Simulation summary

[r²SCAN+rVV10] amorphous SiBCN (hydrogen content 8 at.%, cell composition Si₂₈B₂₄N₅₄C₈H₁₀), reaction B-C + HF → B-F + H-C of one molecule with one B-C bond, at one 1.59 Å bond picked for a low transition state, with the attacked B bonded to 2 N and 1 C, and the leaving C to 3 B and 1 Si at angles of 99°, 116° and 126° to the bond, at the transition state (remark: the glass is a bond-switching model): q_Bader(attacked B) = 2.18 e, net Bader charge on the departing C = -2.47 e, net Bader charge on the reacting molecule's F = -0.75 e, AIM charge on the hydrogen atom being transferred = 0.50 e
[r²SCAN+rVV10] borophosphosilicate glass with three B and two P to 14 Si (modelled as Si28B6P4O75), reaction B-O + NH3 → B-NH2 + H-O of one molecule with one B-O bond, at one 1.37 Å bond picked as typical, with the attacked B bonded to 3 O, and the leaving O to 1 B and 1 Si at an angle of 138° to the bond, in the product (remark: the glass is a bond-switching model): q_Bader(attacked B) = 2.39 e, net Bader charge on the departing O = -1.47 e, net Bader charge on the reacting molecule's N = -1.64 e, AIM charge on the hydrogen atom being transferred = 0.66 e